Simulation summary

Within r²SCAN-L, intermetallic Ni₄In in Imma, #74 is found to have a theoretical VBM–CBM gap of 0.00 eV.